| Compound | Symmetry | Case | Theory | Remark | Result | measured |
|---|---|---|---|---|---|---|
| orthorhombic HfRu2IrO8 | Immm, orthorhombic | substitutional nitrogen on the oxygen site (next to 1 Hf and 2 Ru), 1 in 16 | DFT (PBEsol) | - | unit-cell edge length a 6.124 Å; unit-cell edge length b 6.532 Å; c-axis lattice parameter 6.606 Å; mean dopant-site bond length (CN = 3) 1.971 Å; ΔV_atom/V_atom 0.582 % | - |
| Si6Ge5C | P1 | - | GFN1-xTB (tight binding) | - | alloy formation enthalpy from the Imm2 parent compounds SiGe and SiC 49.50 meV per atom | - |
| orthorhombic CoNiSi (100) surface | Pnma, orthorhombic | 9.8 Å film | DFT (PBEsol) | - | density of electronic states g(E) within roughly 0.2 eV on either side of the Fermi level 0.953 states/eV per atom | - |
| MgCdZnS3 | P3m1 | In substituting for Cd (site 2 of 2), 1 in 6 | AM05+U | - | theoretical maximum gap around the Fermi energy 1.353 eV; theoretical E_gap (HOMO-LUMO) 0.000 eV | - |
| TiHfCN | R3m | Mo substituting for Hf, 1 in 7 | PET-MAD-S 1.6 (machine-learned potential) | - | substitutional energy 2.45 eV | - |
| orthorhombic Pb2SeTe (110) surface | Pmc21, orthorhombic | 6.3 Å film | DFT (PBEsol) | - | VBM depth below vacuum 4.49 eV | - |
| trigonal InGaAlN3 (11-20) surface | P3m1, trigonal | 9.8 Å film | HSE06@PBE | - | theoretical energy gap 2.06 eV | - |
| rhombohedral InSbSe3 | R3m, rhombohedral | nanosheet, 2 layers | HSE06 hybrid DFT | doubtful | electron affinity χ 4.34 eV | - |
| rhombohedral Nb3Br8 | R-3m, rhombohedral | nanosheet, 3 layers | PBE+D3(BJ) | - | vacuum work function 4.39 eV | - |
| Sb2S3 | - | nanosheet | rSCAN | - | VBM depth below vacuum 5.73 eV | - |
| TiMoC | P3m1 | (11-20) surface, 4.5 Å film | DFT (PBE) | - | vacuum work function 3.08 eV | - |
| orthorhombic MnCoPdNi | Pmmm, orthorhombic | - | SevenNet-l3i5 (machine-learned potential) | - | bulk elastic modulus 139 GPa | - |
| orthorhombic ScAlN2 (010) surface | Pna21, orthorhombic | 10.3 Å film | HSE06 hybrid DFT | - | VBM depth below vacuum 5.30 eV | - |
| L10 NiPt (110) surface | P4/mmm, tetragonal | 3.8 Å film | EAM (force field) | - | surface energy per unit area 2.57 J/m² | - |
| zinc-blende GaP (110) surface | F-43m, cubic | 3.9 Å film | DFT-LDA | - | theoretical energy gap 1.72 eV | bulk GaP (sphalerite, F-43m): band gap 2.24 eV (298 K) |
| InGa5P3Sb2As | Pm | - | PW91 | - | formation energy per atom -0.27 eV/atom | - |
| tetragonal BaHfZn2 | P4/mmm, tetragonal | - | DFT (PBEsol) | - | density of electronic states g(E) within roughly 0.4 eV on either side of the Fermi level 0.632 states/eV per atom | - |
| Cd2ZnSTe2 | P3m1 | (11-20) surface, 4.3 Å film | DFT (PBEsol) | - | electron affinity χ 3.44 eV | - |
| NiSi | - | (001)-oriented film, about 11 Å thick, with Pd for the outermost Ni | DFT (PBEsol) | - | density of electronic states g(E) within roughly 0.2 eV on either side of the Fermi level 0.319 states/eV per atom | - |
| BiAsO4 | I41/a | (001) surface, 5.9 Å film | HSE06@PBE | - | theoretical energy gap 3.90 eV | - |
| GaSb | I-4m2 | - | DFT-LDA | - | density of electronic states g(E) within roughly 0.4 eV on either side of the Fermi level 0.399 states/eV per atom | - |
| rhombohedral Ti3SnO8 | R-3, rhombohedral | - | MACE-MPA-0 (machine-learned potential) | - | atomic volume 10.2 A^3/atom | - |
| monoclinic BiTaSe4 | Cm, monoclinic | - | DFT (PBE) | - | density of electronic states g(E) within roughly 0.2 eV on either side of the Fermi level 0.342 states/eV per atom | - |
| monoclinic TiSnS2Se2 | C2/m, monoclinic | - | DFT-LDA | - | formation energy per atom -0.80 eV/atom | - |
| monoclinic LiAlAs2O7 | C2, monoclinic | neutral vacancy on the oxygen sublattice (next to 1 Al, 1 As and 1 Li), 33-atom cell, from the pure elements | DFT (PBE) | - | E_form 2.10 eV | - |
| Ga2AlP2As | I-4m2 | (100) surface, 5.9 Å film | HSE06@PBE | - | theoretical smallest direct gap 1.375 eV | - |
| fluorite-type Al2Cu | - | neutral vacancy on the copper sublattice, 24-atom cell, Al-rich | PET-MAD-S 1.6 (machine-learned potential) | - | E_form 1.31 eV | - |
| Sc3InAlN5 | Cm | (010) surface, 8.9 Å film | DFT (PBEsol) | - | electron affinity χ 2.60 eV | - |
| MgCdZn3Se5 | Imm2 | - | BLYP | - | hole conductivity effective mass (directional harmonic mean) 0.306 m_e | - |
| tetragonal WGe2 | I4/mmm, tetragonal | - | PW91 | - | theoretical energy gap 0.00 eV | - |
| InSe | - | nanosheet | r2SCAN meta-GGA | - | average in-plane Young's modulus Y2D 53.08 N/m | - |
| cuprostibite (Cu2Sb) | - | - | DFT-LDA | doubtful: it includes the strain energy of another functional's geometry | formation energy per atom 0.04 eV/atom | formation enthalpy -0.0435 eV/atom (298 K) |